| crystal | symmetry | system | method | remark | result |
|---|---|---|---|---|---|
| AgInTe2 | I-42d | Hf substituting for In, 1 in 8 | SevenNet-0 (machine-learned potential) | - | energy of substitution -0.10 eV |
| triclinic YCs3F6 | P-1 | neutral Kr in an interstitial position, 30-atom supercell, referenced to the pure elements | PBEsol | - | energy of formation 1.17 eV |
| tetragonal RbClF | I4/mmm | (100) surface, 7.9 Å thick layer | MS-PBEl | - | ionization potential 5.22 eV |
| La2Pd3AuSb4 | P-4m2 | neutral Sb vacancy (site 2 of 3), 30-atom cell, from the pure elements | PET-OMAD-S (machine-learned potential) | doubtful: it relaxed to a cell whose proportions differ from the given one's by over 8% | energy of formation 0.91 eV |
| BaCaC2O6 | P21/m | (010) surface, 10.4 Å film | HSE06 | - | surface energy 0.75 J/m^2 |
| rhombohedral Al4CoIr2 | R-3m | - | PBEsol | without LO-TO splitting | highest optical phonon frequency at Γ 368 cm-1 |
| cubic Pt3Rh | Pm-3m | (111) surface, 4.5 Å thick layer | r2SCAN+SOC | - | calculated bandgap 0.00 eV |
| hexagonal GaAu2Y3Mg3 | P-62m | (10-10) surface, 19.7 Å thick layer | MS-PBEl | doubtful: it includes the strain energy of another functional's geometry | surface energy 1.29 J/m^2 |
| CsKSiF6 | F-43m | - | SevenNet-l3i5 (machine-learned potential) | - | arithmetic mean of the Voigt and Reuss shear moduli 4.87 GPa; polycrystalline Young's modulus (Hill) 13.21 GPa; maximum zone-centre vibrational frequency of the computational cell 695.9 cm-1; VRH Poisson's ratio 0.357; longitudinal sound speed in the polycrystalline material 2.643 km/s; v_t (polycrystal) 1.246 km/s |
| orthorhombic Pd4NiIr | Amm2 | - | MS-PBEl | - | density of states N(E) averaged over approximately E_F ± 0.4 eV 1.163 states/eV per atom; spin polarization near E_F -12.27 %; max. atomic spin moment m_s 1.268 μB |
| ZrPdSb | Pnma | (001) surface, 7.9 Å film | PBEsol | - | surface energy 1.68 J/m^2 |
| BaAuAgGe2 | I-4m2 | (100) surface, 9.1 Å film | HSE06 | - | calculated bandgap 0.00 eV |
| ScZrRuAg | P4mm | (110) surface, 9.0 Å film | r²SCAN | - | average nearest-neighbour interatomic distance 2.733 Å; extent of the slab's atomic coordinates along the surface normal 7.001 Å; closest atom–atom distance 2.561 Å |
| orthorhombic Na6Rb3Sb2AsO12 | I222 | - | PBEsol | - | alloy formation enthalpy from the I-42m parent compounds RbNa2SbO4 and RbNa2AsO4 3.018 meV per atom |
| cubic AgPt4La | F-43m | Ni substitutional on Pt, 1/16 substitution | r2SCAN+rVV10 | - | density of states N(E) averaged over approximately E_F ± 0.4 eV 0.579 states/eV per atom |
| orthorhombic AlFe2LaO6 | Imm2 | - | HSE06 | - | V/N 10.9 A^3/atom |
| 2H-CuAlO2 | P63/mmc | Ta substituting for Cu, 12.5% Ta | LDA | doubtful: the moment doesn't fit the electron count, so bands are partly filled on this k-mesh | total spin moment per cell 1.078 μB; max. atomic spin moment m_s 0.441 μB |
| rhombohedral Al4Ga3P6Sb | R3m | neutral P monovacancy (site 2 of 6), 42-atom supercell | PBEsol | - | density of states N(E) averaged over approximately E_F ± 0.4 eV 0.087 states/eV per atom |
| orthorhombic BiPdCa | Pnma | (100) surface, 7.4 Å thick layer | HSE06 | - | vacuum work function 3.99 eV |
| tetragonal In3Ti | I4/mmm | (100) surface, 4.2 Å thick layer | r²SCAN | - | surface energy 1.04 J/m^2 |
| orthorhombic Al5Ti | Cmmm | (010) surface, 12.5 Å thick layer | PET-OMAD-S (machine-learned potential) | - | surface energy 1.13 J/m^2 |
| rhombohedral Al9Mg5 | R-3m | neutral Al monovacancy (site 3 of 3), supercell of 56 atoms, under magnesium-rich conditions | LAK | doubtful: it includes the strain energy of another functional's geometry | energy of formation 0.64 eV |
| monoclinic Sn3ZrS6Te2 | Cm | Cl substitutional on S (site 2 of 4), 1/12 substitution | HSE06 | - | density of states N(E) averaged over approximately E_F ± 0.4 eV 0.154 states/eV per atom |
| Hf2AlN | R-3m | (11-20) surface, 9.5 Å film | SevenNet-0 (machine-learned potential) | - | surface energy 1.68 J/m^2 |
| tetragonal CrTi2Zr2N5 | I4mm | (110) surface, 4.4 Å thick layer | r²SCAN | not the ground state | magnetization M 0.31 μB per atom |
| orthorhombic InZnZr2 | Pmmm | (110) surface, 9.9 Å thick layer | vdW-DF2 | doubtful: it includes the strain energy of another functional's geometry | surface energy 1.06 J/m^2 |
| hexagonal Ga2Pt3Sr | P6/mmm | neutral Sr monovacancy, 36-atom supercell, referenced to the pure elements | PET-OMat-S (machine-learned potential) | - | energy of formation 2.71 eV |
| V2Ta3Nb2C7 | R3m | - | TM | doubtful: it includes the strain energy of another functional's geometry | E_form -0.63 eV atom⁻¹ |
| mullite-type Al4Bi2O9 | - | - | r2SCAN0 | - | calculated largest energy gap near the Fermi level 5.108 eV; calculated energy of the lowest unoccupied state relative to the highest occupied state 5.108 eV |
| RbPt2Se2S | C2/m | - | r2SCANh | doubtful: it includes the strain energy of another functional's geometry | alloy formation enthalpy from the R-3m parent compounds RbPt2Se3 and RbPt2S3 2.044 meV per atom |
| SrIn2SnO6 | - | (11-20) film, about 11 Å thick (on the ordered crystal's own axes), with S for the outermost O | PBEsol | - | ionization potential 6.45 eV |
| GeAs2Te4 | R-3m | Fe substituting for Ge, 14.3% Fe | rVV10 | - | calculated energy of the lowest unoccupied state relative to the highest occupied state 0.065 eV |